Calculated properties

We ran optB88-vdW on ordered InP0.25As0.75 [Cm, monoclinic] and found that its volume is 29 Å³/atom. We ran PET-OMAD-S+D3(BJ) (machine-learned potential) on GaAl2N3 [R3, rhombohedral] and found that its volume is 11 Å³/atom.